{"compound": "Si3N4", "system": "N knock-on, β-Si3N4 structure type, one 17.2 eV recoil event along [-0.01 0.26 -0.26 -1] from a site on a threefold rotation axis with 3-fold silicon coordination, directed 64° away from a bonded neighbour, nitrogen atom 2.4 Å ahead lying 1.5 Å off the initial line of flight, 182-atom supercell at 0 K", "method": "r2SCAN molecular dynamics", "recoil atom kinetic energy after 27.96 fs [eV]": 1.92, "recoil atom kinetic energy after 40.49 fs [eV]": 1.28, "recoil atom kinetic energy after 60.24 fs [eV]": 0.26, "recoil atom kinetic energy after 86.89 fs [eV]": 0.37, "recoil atom kinetic energy after 132.51 fs [eV]": 0.08, "recoil atom kinetic energy after 195.66 fs [eV]": 0.23}